Computed values

YbHF (space group P4/nmm) by DFT-r2SCAN => ΔE$_f$ -2.3 eV atom⁻¹
LiBeVO$_4$ (space group I2$_1$2$_1$2$_1$, No. 24) by r2SCAN+U => mean atomic volume 10 Å^3/atom